formula & space group & method & result \\
\hline
tetragonal B1 Cu2 In1 S4 & I-4 & r2SCAN meta-GGA & per-axis rms displacement of Cu atoms from equilibrium at 298 K 0.118 angstrom; per-axis rms displacement of In atoms from equilibrium at 298 K 0.094 angstrom; per-axis rms displacement of B atoms from equilibrium at 298 K 0.086 angstrom; per-axis rms displacement of S atoms from equilibrium at 298 K 0.085 angstrom \\
Ba5In4Te4S7 & Imm2 & r2SCAN+rVV10 & per-axis rms displacement of Ba atoms from equilibrium at 298 K 0.117 angstrom; per-axis rms displacement of In atoms from equilibrium at 298 K 0.117 angstrom; per-axis rms displacement of Te atoms from equilibrium at 298 K 0.126 angstrom; per-axis rms displacement of S atoms from equilibrium at 298 K 0.119 angstrom \\
Co2Si-type dinickel germanide & - & r2SCAN meta-GGA & per-axis rms displacement of Ni atoms from equilibrium at 298 K 0.086 angstrom; per-axis rms displacement of Ge atoms from equilibrium at 298 K 0.081 angstrom \\
AlPSe4 & P-42c & r2SCAN+rVV10 & per-axis rms displacement of Al atoms from equilibrium at 298 K 0.142 angstrom; per-axis rms displacement of P atoms from equilibrium at 298 K 0.127 angstrom; per-axis rms displacement of Se atoms from equilibrium at 298 K 0.151 angstrom \\
MgMn2O4 & I41/amd & r2SCAN+U & per-axis rms displacement of Mg atoms from equilibrium at 298 K 0.073 angstrom; per-axis rms displacement of Mn atoms from equilibrium at 298 K 0.067 angstrom; per-axis rms displacement of O atoms from equilibrium at 298 K 0.075 angstrom \\
monoclinic Nd1 P5 & P2₁/m & r2SCAN meta-GGA & per-axis rms displacement of Nd atoms from equilibrium at 298 K 0.084 angstrom; per-axis rms displacement of P atoms from equilibrium at 298 K 0.090 angstrom \\
tetragonal Al1 In1 Mg1 Te4 & I-4 & r2SCAN+rVV10 & per-axis rms displacement of Mg atoms from equilibrium at 298 K 0.136 angstrom; per-axis rms displacement of In atoms from equilibrium at 298 K 0.128 angstrom; per-axis rms displacement of Al atoms from equilibrium at 298 K 0.118 angstrom; per-axis rms displacement of Te atoms from equilibrium at 298 K 0.122 angstrom \\
monoclinic Mg1 Se3 Zn2 & Cc & r2SCAN meta-GGA & per-axis rms displacement of Mg atoms from equilibrium at 298 K 0.118 angstrom; per-axis rms displacement of Zn atoms from equilibrium at 298 K 0.117 angstrom; per-axis rms displacement of Se atoms from equilibrium at 298 K 0.103 angstrom \\
orthorhombic Au2 Cs2 S4 Sn1 & Fddd & r2SCAN+rVV10 & per-axis rms displacement of Cs atoms from equilibrium at 298 K 0.167 angstrom; per-axis rms displacement of Au atoms from equilibrium at 298 K 0.142 angstrom; per-axis rms displacement of Sn atoms from equilibrium at 298 K 0.130 angstrom; per-axis rms displacement of S atoms from equilibrium at 298 K 0.146 angstrom \\
rhombohedral La6 Nb1 O12 & R-3 & r2SCAN meta-GGA & per-axis rms displacement of La atoms from equilibrium at 298 K 0.080 angstrom; per-axis rms displacement of Nb atoms from equilibrium at 298 K 0.070 angstrom; per-axis rms displacement of O atoms from equilibrium at 298 K 0.094 angstrom \\
NASICON-type lithium iron(III) phosphate & - & r2SCAN+U & per-axis rms displacement of Li atoms from equilibrium at 298 K 0.120 angstrom; per-axis rms displacement of Fe atoms from equilibrium at 298 K 0.070 angstrom; per-axis rms displacement of P atoms from equilibrium at 298 K 0.067 angstrom; per-axis rms displacement of O atoms from equilibrium at 298 K 0.093 angstrom \\
monoclinic Na2 O2 Zn1 & P2₁/c & r2SCAN meta-GGA & per-axis rms displacement of Na atoms from equilibrium at 298 K 0.115 angstrom; per-axis rms displacement of Zn atoms from equilibrium at 298 K 0.091 angstrom; per-axis rms displacement of O atoms from equilibrium at 298 K 0.099 angstrom \\
orthorhombic antiperovskite Ca₃SiO & Pnma & r2SCAN meta-GGA & per-axis rms displacement of Ca atoms from equilibrium at 298 K 0.110 angstrom; per-axis rms displacement of Si atoms from equilibrium at 298 K 0.095 angstrom; per-axis rms displacement of O atoms from equilibrium at 298 K 0.080 angstrom \\
monoclinic Co1 O6 Ti1 Y2 & P2₁/c & r2SCAN+U & per-axis rms displacement of Y atoms from equilibrium at 298 K 0.070 angstrom; per-axis rms displacement of Co atoms from equilibrium at 298 K 0.066 angstrom; per-axis rms displacement of Ti atoms from equilibrium at 298 K 0.063 angstrom; per-axis rms displacement of O atoms from equilibrium at 298 K 0.077 angstrom \\
Rb2NiF4 & I4/mmm & r2SCAN+U & per-axis rms displacement of Rb atoms from equilibrium at 298 K 0.114 angstrom; per-axis rms displacement of Ni atoms from equilibrium at 298 K 0.085 angstrom; per-axis rms displacement of F atoms from equilibrium at 298 K 0.114 angstrom \\
orthorhombic Bi1 Ga1 O3 & Pmc2₁ & r2SCAN meta-GGA & per-axis rms displacement of Bi atoms from equilibrium at 298 K 0.083 angstrom; per-axis rms displacement of Ga atoms from equilibrium at 298 K 0.069 angstrom; per-axis rms displacement of O atoms from equilibrium at 298 K 0.084 angstrom \\